First-principles data

With ωB97M-V//r²SCAN+rVV10, we obtain for the reaction O-H* + Ru(dmpd)2 → O-Ru(dmpd)* + Hdmpd (Ru(dmpd)2 = bis(2,4-dimethylpentadienyl)ruthenium) at a full inhibitor layer of acetic acid (bound by AcOH + OH* → C2H3O2* + H2O; 0.7 per nm²) on SiOCH, modeled as methylated amorphous SiO₂ with 2.8 Si-CH₃ and 1.4 OH per nm² (1.45 nm² surface unit cell) (remark: not checked against measurements; a higher saddle may lie on the way; from a constrained structure, not a true saddle; one patch of a glass that a learned potential made; the slab may have a lower form; the true top may be higher) an energy of the transition state with respect to the separated reactants of 1.92 eV, an E_TS − E_IS, with the adsorbed state as initial state (IS) of 2.63 eV and an inhibitor-induced shift in transition-state energy (inhibited minus uninhibited surface, each at its best site) of 1.50 eV.